| Compound | Case | Functional | Remark | Result |
|---|---|---|---|---|
| α-cristobalite SiO2(101) surface with 4.9 single silanol groups/nm² | reaction O-Y(C5H5)2* + H2O → O-Y(C5H5)(OH)* + CpH (co-reactant's ligand exchange; following O-H* + YCp3 → O-Y(C5H5)2* + CpH; the grafted Y is bonded to one O and one OH of the surface), 1.63 nm² supercell | r2SCAN+rVV10 | not checked against measurements; includes a rearrangement of the surface | adsorption energy before reaction (negative if bound) -1.04 eV |
| H-covered Si(110) with one adatom bound to each topmost Si | etch step (*Si)(*SiH)Si(OH)2 + H2O(g) → (*Si)Si(OH)3 + *SiH2 (H2O breaking the Si-Si chain bond; once the site has reacted with 1 H2O), 1.25 nm² surface cell | HSE06-D3(BJ)//r2SCAN+rVV10 | not checked against measurements | adsorption energy before reaction (negative if bound) -0.46 eV; reaction energy (from the separated reactants to the product) -0.19 eV |
| clean (110) surface of Nb | reaction ZnEt2 → ZnEt* + Et* (dissociative adsorption), 1.23 nm² surface cell | rev-vdW-DF2//r2SCAN+rVV10 | not checked against measurements | adsorption energy before reaction (negative if bound) -1.49 eV; reaction energy (from the separated reactants to the product) -2.47 eV; reaction energy (from the separated reactants to the product, at the best site found) -2.52 eV |
| Si0.5Ge0.5(100)-2×1 with one F saturating the dangling bond of each dimer atom | etch step F2(g) → F (on a further Ge and a further Ge) + F (on the site's neighbour Ge), with the surface's Ge-Ge parted (the first reaction of F2 near the Si-Ge back bond of (*Ge)(*GeF)(*Si)SiF), near the site: one Ge that starts bonded to Si at 2.39, Ge at 2.44, Ge at 2.44 and Ge at 2.45 Å, 1.22 nm² cell | rev-vdW-DF2//r2SCAN+rVV10 | not checked against measurements; one random arrangement of the alloy | adsorption energy before reaction (negative if bound) -0.22 eV; reaction energy (from the separated reactants to the product) -4.61 eV |
| clean β2(2×4) reconstruction of GaAs(001) | reaction Zn(C2H5)2(g) → ZnC2H5* + C2H5* (dissociative adsorption; ZnC2H5 goes to the As atom and C2H5 to the Ga atom) at a threefold atom at the trench's edge and the dimer atom that it bears (bare Ga and bare As), 2.55 nm² surface cell | ωB97M-V//r2SCAN+rVV10 | not checked against measurements | adsorption energy before reaction (negative if bound) -1.09 eV; reaction energy (from the separated reactants to the product) -1.69 eV |
| TiN(111) terminated by a full NH layer at the next N lattice sites | reaction N-H* + WF6 → N-WF5* + HF (first ligand exchange), 0.93 nm² surface cell | rev-vdW-DF2//r2SCAN+rVV10 | not checked against measurements | adsorption energy before reaction (negative if bound) -0.98 eV; reaction energy (from the separated reactants to the separated products) 1.00 eV; reaction energy (from the separated reactants to the separated products, at the best site found) -0.60 eV |
| bare β-Ga2O3(010) | reaction H2 → H* + H* (dissociative adsorption), 1.37 nm² cell | HSE06-D3(BJ)//r2SCAN+rVV10 | not checked against measurements | adsorption energy before reaction (negative if bound) -0.25 eV; reaction energy (from the separated reactants to the product, at the best site found) -1.64 eV |
| InP(110) surface without adsorbates | reaction H2O → OH* + H* (dissociative adsorption), 1.47 nm² surface cell | HSE06-D3(BJ)//r2SCAN+rVV10 | not checked against measurements | adsorption energy before reaction (negative if bound) -0.92 eV; reaction energy (from the separated reactants to the product) 0.61 eV; reaction energy (from the separated reactants to the product, at the best site found) -0.40 eV |
| bare GaAs(110) surface | reaction PH3(g) → PH2* + H* (dissociative adsorption; PH2 goes to the Al atom and H to the As atom) at two bonded surface atoms (bare Al and bare As), 1.35 nm² surface cell | HSE06-D3(BJ)//r2SCAN+rVV10 | not checked against measurements | adsorption energy before reaction (negative if bound) -1.16 eV; reaction energy (from the separated reactants to the product) -0.89 eV |
| hydroxyl-terminated α-Al2O3(0001), 15.3 bridging OH per nm² | reaction CoCp(CO)2 → Co(C5H5)(CO)* + CO (neutral ligand's displacement), 1.37 nm² surface cell | rev-vdW-DF2//r2SCAN+rVV10 | not checked against measurements | adsorption energy before reaction (negative if bound) -0.70 eV; reaction energy (from the separated reactants to the separated products) 1.16 eV; reaction energy (from the separated reactants to the adsorbed products, before desorption) 0.97 eV; desorption energy of the gaseous product 0.18 eV |
| amorphous Si3N4 with 4.3 NH2 and 4.3 NH per nm² | etch step (*N)2SiF2 + HF(g) → (*N)SiF3 + *NH (HF breaking the Si-N back bond; once the site has reacted with 1 HF), at the Si that starts bonded to F at 1.59, F at 1.61, N at 1.73 and N at 1.75 Å, whose 1.73 Å bond breaks, 1.16 nm² cell | r2SCAN+rVV10 | not checked against measurements; a proton is already shared or passed in the adsorbed state; one patch of a glass that a learned potential made; one site of one small amorphous model; the surface is metastable, as it has a lower form | adsorption energy before reaction (negative if bound) -0.74 eV |
| OH-terminated anatase TiO2(001) with 4.7 terminal OH groups per nm² | reaction OH* + MeSO3H → O3SMe* + H2O (surface group's replacement), 1.28 nm² surface cell | RPBE//r2SCAN+rVV10 | not checked against measurements | adsorption energy before reaction (negative if bound) -0.38 eV; reaction energy (from the separated reactants to the separated products) 0.26 eV; reaction energy (from the separated reactants to the adsorbed products, before desorption) 0.18 eV; desorption energy of the gaseous product 0.08 eV |
| H-covered 4H-SiC(000-1) | reaction Cl(g) + H* → HCl(g) (abstraction by a radical) at a surface C atom, 0.98 nm² cell | r2SCAN+rVV10 | not checked against measurements; a state is metallic, and so sensitive to the k-mesh; the surface has already gained unpaired spins | adsorption energy before reaction (negative if bound) -1.05 eV |
| diamond(100)-(2×1), with one F on each dimer atom | etch step H(g) → H (on its neighbour C), with the surface's C-C parted (the first reaction of H• near the C-C back bond of (*C)2(*CF)CF), 1.01 nm² cell | HSE06-D3(BJ)//r2SCAN+rVV10 | not checked against measurements | adsorption energy before reaction (negative if bound) -0.02 eV; reaction energy (from the separated reactants to the product) 0.75 eV |
| clean m-ZrO2(-111) | ligand transfer O* + COCl2 → O-COCl* + Cl*, which hands Cl to a top Zr atom (originally bonded to 6 O), 1.33 nm² surface cell | r2SCAN+rVV10 | not checked against measurements | adsorption energy before reaction (negative if bound) -0.88 eV; reaction energy (from the separated reactants to the product) -2.94 eV |
| Ge(100)-(2×1), with one OH and one H on each dimer, and every OH on the same side of the row | reaction O-H* + AlMe3 → O-AlMe2* + CH4 (first ligand exchange), 1.28 nm² cell | ωB97M-V//r2SCAN+rVV10 | not checked against measurements | adsorption energy before reaction (negative if bound) -1.53 eV; reaction energy (from the separated reactants to the separated products) -2.44 eV; reaction energy (from the separated reactants to the separated products, at the best site found) -2.54 eV; reaction energy (from the separated reactants to the adsorbed products, before desorption) -2.67 eV; desorption energy of the gaseous product 0.23 eV |
| bare amorphous InGaZnO4 | reaction ZnEt2 → ZnEt* + Et* (dissociative adsorption), 1.16 nm² cell | r2SCAN+rVV10 | not checked against measurements; one patch of a glass that a learned potential made | adsorption energy before reaction (negative if bound) -1.77 eV; reaction energy (from the separated reactants to the product) -2.16 eV; reaction energy (from the separated reactants to the product, at the best site found) -2.61 eV |
| YF3(010) facet | ligand transfer F* + AlCl(CH3)2 → Cl* + AlF(CH3)2, which hands Cl to a top Y atom (originally bonded to 8 F), 1.66 nm² surface cell | RPBE//r2SCAN+rVV10 | not checked against measurements | adsorption energy before reaction (negative if bound) -0.30 eV; reaction energy (from the separated reactants to the separated products) 0.10 eV; reaction energy (from the separated reactants to the adsorbed products, before desorption) -0.52 eV; desorption energy of the gaseous product 0.61 eV |
| bare 4H-SiC(11-20) | etch step PF3(g) → F (on 1 Si) + PF2 (on 1 C) (PF3 breaking its P-F bond), 1.07 nm² cell | RPBE//r2SCAN+rVV10 | not checked against measurements | adsorption energy before reaction (negative if bound) -0.04 eV; reaction energy (from the separated reactants to the product) -1.68 eV |
| amorphous HfF4 | ligand transfer F* + B(CH3)3 → CH3* + BF(CH3)2, which hands CH3 to a top Hf atom (originally bonded to 6 F), 1.39 nm² cell | RPBE//r2SCAN+rVV10 | not checked against measurements; one site of one small amorphous model | adsorption energy before reaction (negative if bound) 0.13 eV; reaction energy (from the separated reactants to the separated products) 0.85 eV; reaction energy (from the separated reactants to the adsorbed products, before desorption) 1.22 eV; desorption energy of the gaseous product -0.37 eV |
| hydroxylated monoclinic HfO2(-111), with 2.3 terminal OH and 2.3 bridging OH per nm² | reaction O-AlMe(OiPr)* + H2O → O-Al(OH)(OiPr)* + CH4 (co-reactant's ligand exchange; following O-H* + AlMe2(OiPr) → O-AlMe(OiPr)* + CH4; the grafted Al is bonded to one O and one OH of the surface), 1.31 nm² cell | HSE06-D3(BJ)//r2SCAN+rVV10 | not checked against measurements | adsorption energy before reaction (negative if bound) -1.32 eV; reaction energy (from the separated reactants to the separated products) -1.33 eV; reaction energy (from the separated reactants to the adsorbed products, before desorption) -1.65 eV; desorption energy of the gaseous product 0.33 eV |
| otherwise uncovered (10-10) surface of GaN | reaction B(C2H5)3(g) + NH2* → NH(B(C2H5)2)* + C2H6(g) (exchange with a surface group; the two bonds swap partners) at a surface Ga atom, neighbouring N capped by H, 1.32 nm² simulation cell | r2SCAN+rVV10 | not checked against measurements | adsorption energy before reaction (negative if bound) -1.70 eV; reaction energy (from the separated reactants to the separated products) -1.62 eV; reaction energy (from the separated reactants to the adsorbed products, before desorption) -2.09 eV; desorption energy of the gaseous product 0.47 eV |
| otherwise uncovered (110) surface of GaSb | reaction PH3(g) + Cl* → PH2* + HCl(g) (exchange with a surface group; the molecule's H atom bonds to the surface group's Cl atom, and the rest of the molecule stays on the surface) at a surface Ga atom, neighbouring Sb capped by H, 1.58 nm² simulation cell | HSE06-D3(BJ)//r2SCAN+rVV10 | not checked against measurements | adsorption energy before reaction (negative if bound) -1.15 eV; reaction energy (from the separated reactants to the separated products) 0.64 eV; reaction energy (from the separated reactants to the adsorbed products, before desorption) 0.03 eV; desorption energy of the gaseous product 0.60 eV |
| clean InSb(110) | reaction Zn(CH3)2(g) → ZnCH3* + CH3* (dissociative adsorption; ZnCH3 goes to the Sb atom and CH3 to the In atom) at two bonded surface atoms (bare In and bare Sb), 1.80 nm² cell | ωB97M-V//r2SCAN+rVV10 | not checked against measurements | adsorption energy before reaction (negative if bound) -0.79 eV; reaction energy (from the separated reactants to the product) -0.99 eV |
| amorphous Ta2O5 surface with an OH density of 4.7 nm⁻² | reaction O-H* + AlCl3 → O-AlCl2* + HCl (first ligand exchange), 1.27 nm² surface cell | r2SCAN+rVV10 | not checked against measurements; one patch of a glass that a learned potential made; other bonds change too | adsorption energy before reaction (negative if bound) -2.90 eV |
| hydroxylated rutile SnO2(110), with 4.7 terminal OH and 4.7 bridging OH per nm² | etch step *Sn + *OH + HBr(g) → *Sn-Br + H2O(g) (HBr turning OH into H2O), 1.29 nm² surface cell | r2SCAN+rVV10 | not checked against measurements; sensitive to the slab's thickness | adsorption energy before reaction (negative if bound) -0.32 eV; reaction energy (from the separated reactants to the separated products) -0.49 eV; reaction energy (from the separated reactants to the adsorbed products, before desorption) -0.93 eV; desorption energy of the gaseous product 0.43 eV |